A Ta-on-vanadium substitution in VW2Si6 (I4/mmm, tetragonal) (1 in every 4 substituted) was studied in HSE12, where its electronic density of states near the Fermi level (within about 0.4 eV) equals 0.170 states/eV per atom.

The (110) surface of Hf5TaFe4 (P4/mmm) (8.8 Å film) was studied in HSE06, where its work function equals 4.31 eV.

Within PET-OMat-S (machine-learned potential), CoPtAl2 (P21) is found to have a vt (polycrystal) of 2.747 km s⁻¹ and a Debye temperature from elastic constants of 383.7 K.

A neutral Hf vacancy in HfIn2 (P4/mmm) (24-atom cell, Hf-rich) was studied in PBEsol, where its formation energy E_f equals 1.56 eV.

Within PBEsol, a N-on-O substitution (site 4 of 8) in ordered Hf0.75Ti0.25O2 (Pm, monoclinic) (1 in every 32 substituted) is found to have a M_tot per cell of 1 Bohr magnetons and a maximum spin magnetic moment on a single atom of 0.572 Bohr magnetons.

A neutral native Pt interstitial in Y3PtAl3Ge2 (P-62m, hexagonal) (calculated in a cell of 27 atoms) was studied in HSE06, where its electronic density of states near the Fermi level (within about 0.4 eV) equals 0.307 states/eV per atom.

CsThS2F (P21/m) was studied in PBEsol, where its formation energy per atom equals -2.37 eV/atom.

Within HSE06, Ti8TaWCo6 (I4/mmm, tetragonal) is found to have an electronic density of states near the Fermi level (within about 0.4 eV) of 0.700 states/eV per atom and an E_mix (ref. Ti4WCo3 and Ti4TaCo3, both P4/mmm) of 13.60 meV per atom.

Within PET-OMat-S+D3(BJ) (machine-learned potential), SrAg2SnS4 (I222, orthorhombic) is found to have a bulk modulus B0 of 45 GPa.

Within HSE06, V5Ga3 (I-4m2) is found to have a calculated band-gap energy of 0.00 eV.

Ta2WPt (Ama2, orthorhombic) was studied in PET-OMAD-S (machine-learned potential), where its V/N equals 16.4 Å3/atom.

Within PBEsol, an As-on-Al substitution in NiAl2O4 (Fd-3m, cubic) (6.25% As substitution) is found to have an electronic density of states near the Fermi level (within about 0.4 eV) of 0.420 states/eV per atom, a spin polarization near EF of -94.20 %, a M_tot per cell of 16 Bohr magnetons and a maximum spin magnetic moment on a single atom of 1.539 Bohr magnetons.

Within r2SCAN, the Ag4Cu(101) surface (I4/m, tetragonal) (10.0 Å thick layer) (remark: doubtful) is found to have an electronic density of states near the Fermi level (within about 0.2 eV) of 0.318 states/eV per atom.

Within r2SCAN, neutral Ta on the Ru site in ordered Ta1.5Nb0.5WRu (Pmm2, orthorhombic) (calculated in a cell of 32 atoms) is found to have an electronic density of states near the Fermi level (within about 0.4 eV) of 0.487 states/eV per atom.

Mg2FeCo3 (R-3m, rhombohedral) was studied in r2SCAN, where its electronic density of states near the Fermi level (within about 0.4 eV) equals 0.647 states/eV per atom, its spin polarization near EF equals -51.26 % and its maximum spin magnetic moment on a single atom equals 2.693 Bohr magnetons.

the KRhSe2(11-20) surface (R3m, rhombohedral) (7.7 Å thick layer) was studied in r2SCAN+D3(BJ), where its calculated minimum direct band gap equals 0.605 eV.

the MoNi3(10-10) surface (P63/mmc, hexagonal) (8.7 Å thick layer) was studied in BEEF-vdW (remark: doubtful: it includes the strain energy of another functional's geometry), where its surface energy σ equals 2.31 J/m2.

Within HSE06, a neutral vacancy on the Mo sublattice (site 4 of 4) in Ta3Mo5 (I4mm, tetragonal) (32-atom host supercell, Mo-rich regime) (remark: doubtful: it includes the strain energy of another functional's geometry) is found to have a formation energy E_f of 4.60 eV.

Within r2SCAN, the LiSrAs(010) surface (Pnma, orthorhombic) (4.5 Å thick layer) is found to have an E_vac − E_VBM of 3.05 eV.

Within r2SCAN+rVV10, a Mo-on-Mg substitution in ilmenite-type MgGeO3 (R-3, rhombohedral) (1 in every 8 substituted) (remark: doubtful: differences from other cells or methods may come from unequal k-meshes, smearings or other settings) is found to have a maximum spin magnetic moment on a single atom of 1.443 Bohr magnetons.

Within r2SCAN, ordered Mn2Ga0.5Al0.5 (Cmmm, orthorhombic) is found to have a lattice parameter a of 3.925 angstrom, a lattice constant b of 8.823 angstrom, a lattice parameter c of 3.925 angstrom, a calculated density of 7.731 g cm⁻³, a ⟨dNN⟩ of 2.398 angstrom and a shortest interatomic distance of 2.342 angstrom.

W substituting for Si in ilmenite-type ZnSiO3 (R-3) (1 in 8) was studied in r2SCAN+D3(BJ)-ATM (remark: doubtful: the result may have an error that comes from the set-up or the analysis), where its maximum spin magnetic moment on a single atom equals 1.063 Bohr magnetons.

Within r2SCAN+D3(BJ), a sheet of SnZnSe2 (P63mc) (1 layer) is found to have a cleavage energy Ecl of 0.31 J/m2.

Ru2RhCoAl4 (R3m) was studied in LDA, where its electronic density of states near the Fermi level (within about 0.2 eV) equals 0.498 states/eV per atom.

the ordered ScSe0.8S0.2(010) surface (Immm, orthorhombic) (8.0 Å thick layer) was studied in HSE06, where its work function equals 2.78 eV.

FeNbGe2 (P4/nmm, tetragonal) was studied in PBEsol, where its lattice parameter a equals 3.625 angstrom, its lattice parameter c equals 9.048 angstrom, its calculated density equals 8.213 g cm⁻³, its ⟨dNN⟩ equals 2.541 angstrom and its shortest interatomic distance equals 2.455 angstrom.

A S-on-C substitution in Hf4TiC2N3 (Immm, orthorhombic) (1 in every 6 substituted) was studied in HISS, where its electronic density of states near the Fermi level (within about 0.4 eV) equals 0.256 states/eV per atom.

the Ti4GeC2Bi(11-20) surface (P-6m2, hexagonal) (7.9 Å thick layer) was studied in PBEsol (remark: doubtful), where its electronic density of states near the Fermi level (within about 0.2 eV) equals 0.619 states/eV per atom.

the Ni3Si(100) surface (I4/mmm, tetragonal) (7.0 Å thick layer) was studied in HSE03, where its calculated band-gap energy equals 0.00 eV. In experiments on bulk Ni3Si (Pm-3m), the band gap is 0 eV (metallic, no gap).

Within HSE06, Ti3Al (I4/mmm, tetragonal) is found to have an electronic density of states near the Fermi level (within about 0.4 eV) of 0.664 states/eV per atom.

ordered Cd0.75Zn0.25S0.75Te0.25 (P1, triclinic) was studied in PBEsol, where its V/N equals 25.5 Å3/atom.

In substituting for Mg in MgRhSb (F-43m) (1 in 8) was studied in HSE06, where its electronic density of states near the Fermi level (within about 0.4 eV) equals 0.468 states/eV per atom.